Calculations on LuAgCu4S4 [P2/m] with HSE06 yield a computed minimum vertical gap between the valence and conduction bands of 1.72 eV and a D_calc of 6.55 g/cm^3.